Crystal	Symmetry	Theory	Direct optical absorption onset E_onset at 1 μm⁻¹ [eV]	Calculated absorption onset relative to the band gap [eV]	Direct optical absorption onset E_onset at 10 μm⁻¹ [eV]	Direct optical absorption coefficient α at λ = 589 nm [per μm]	Ideal solar cell efficiency η (thickness L = 0.5 μm, direct absorption) [%]
ordered Mg0.5Zn0.5O	I-42d	r2SCAN shifted to the HSE06 gap	3.79	0.04	4.41	0.00	0.3